Calculated properties

Sc-Ti-Ni compound ScTiNi$_2$ (space group P4/mmm) / DFT-r2SCAN / volume per atom 14.6 Å^3/atom
TiNiSi-type PtTiGe / DFT-r2SCAN / formation energy -0.85 eV per atom